DFT results

According to HSE03, a neutral interstitial oxygen atom in CaMg8Al4 (C2/m) (26-atom cell) has a density of states N(E) averaged over approximately E_F ± 0.4 eV of 0.326 states/eV per atom. According to M06-SX, Cd3Tl2Sb3 (P-1) has a calculated maximum bandgap in the neighbourhood of the Fermi energy of 0.462 eV and a calculated HOMO-LUMO gap of 0.462 eV. At the vdW-DF-C09 level, HfZrTi2N4 (P4/mmm) shows a density of states N(E) averaged over approximately E_F ± 0.4 eV of 0.430 states/eV per atom. At the N12 level, PbSnSSe (C2/m) (remark: doubtful: the cell's symmetry or starting geometry may have kept it from a lower structure) shows an average volume per atom of 26.4 A^3/atom. At the r2SCAN+rVV10+SOC level, a substitutional silicon impurity at the aluminum site in H6AlO4I (C2/c) (1 in 4) shows a ΔE_sub of 4.95 eV. At the HSE06 level, Cs2NiCl5 (100) (I4mm) (7.2 Å film) shows an E_vac − E_CBM of 5.40 eV. According to r²SCAN, a substitutional chlorine impurity at the oxygen site (5-fold site) in Sr2ZnTeO6 (C2/m) (1 in 24) has a unit cell dimension a of 9.985 Å, a lattice parameter b of 5.633 Å, a c-axis lattice parameter of 5.687 Å, an average bond length at the dopant site (2 nearest neighbors) of 2.401 Å and a lattice volume change on a per-atom basis of 4.922 %. At the r²SCAN level, the (010) surface of Pb4SnSTe4 (Cm) (4.6 Å film) shows an E_vac − E_CBM of 3.48 eV. At the r²SCAN level, Pd6Cu2B (Fm-3m) shows a unit cell dimension a of 7.917 Å. According to rev-vdW-DF2, TaSnS3Se (P3m1) has a density of states N(E) averaged over approximately E_F ± 0.4 eV of 0.306 states/eV per atom. At the r²SCAN level, a neutral gallium antisite on the platinum site (site 1 of 3) in Ca2Pt4Zn3Ga (P-4m2) (30-atom cell) shows an average outward breathing displacement of the defect's nearest neighbours of 0.024 Å and a maximum host-atom displacement Δr_max of 0.116 Å. At the PET-OMAD-S (machine-learned potential) level, the (010) surface of Rb2AgTaS4 (Fddd) (16.9 Å film) shows a surface energy of 0.22 J/m². According to r2SCAN+SOC, a neutral Ga vacancy (5-fold site) in CaAuZnGa2 (Imm2) (25-atom cell, from the pure elements) (remark: doubtful: it includes the strain energy of another functional's geometry) has a formation energy of 1.39 eV. At the HSE06 level, a neutral tellurium antisite on the sulfur site in Pb4SSe2Te (P-1) (32-atom cell) shows a calculated maximum bandgap in the neighbourhood of the Fermi energy of 1.065 eV and a calculated HOMO-LUMO gap of 1.065 eV. At the r²SCAN level, the (11-20) surface of MgZn2P2 (P-3m1) (5.9 Å film) shows a surface energy of 0.93 J/m². According to HSE06, BaCaPb (101) (P4/nmm) (17.8 Å film) (remark: doubtful: the gap is so narrow that the bands may be crossed or inverted) has a calculated minimum direct band gap of 0.252 eV.